{"compound": "silicon (100) surface (2×1) whose dimers each carry one hydrogen atom and one OH group, with all the groups on the same side of the row", "system": "surface Si atom (bonded to O and 2 Si, and to I of the adsorbate; 0.8 Å below the adsorbate-free surface's top heavy atom) beside reacted HI (split into I (on Si) and H (on Si)), adsorbate coverage of 0.85 per nm²", "method": "PBEsol ΔSCF on r²SCAN+rVV10 geometries", "remark": "its lab check passed, but had no case like this; the surface is metastable, as it has a lower form; other products may be lower", "EB(Si 2p3/2) (adsorbate-free surface E_vac = 0, calibrated to one experimental line) [eV]": 105.27, "silicon 2p3/2 core-electron binding energy shift (ΔCEBE) from the same level in the substrate [eV]": 1.56}
{"compound": "amorphous SiO₂ surface at a coverage of 4.1 OH per nm²", "system": "surface Si atom (bonded to 3 O, and to F of the adsorbate; level with the adsorbate-free surface's top heavy atom) beside adsorbed atomic F, adsorbate coverage of 0.69 per nm²", "method": "HSE06 ΔSCF on r²SCAN+rVV10 geometries", "remark": "its lab check passed, but had no case like this; one small patch, and a learned potential made the glass; the surface is metastable, as it has a lower form; a bond of the surface opens", "EB(Si 2p3/2) (adsorbate-free surface E_vac = 0, calibrated to one experimental line) [eV]": 109.62, "silicon 2p3/2 core-electron binding energy shift (ΔCEBE) from the same level in the substrate [eV]": 0.71}